Calculated properties

formula	system	method	remark	Ti 2p3/2 core-level binding energy relative to E$_F$ (calibrated against one experimental peak) [eV]
TiN(100) (clean surface)	surface Ti atom (bonded to 5 N, and to O of the adsorbate; 0.1 Å below the adsorbate-free surface's top heavy atom; one of 4 alike) beside intact adsorbed Hf(OMe)4, adsorbate coverage of 0.86 per nm²	PBEsol ΔSCF on r2SCAN+rVV10 geometries	its lab check passed, but had no case like this; its calibration, in a metal, may not carry over	454.82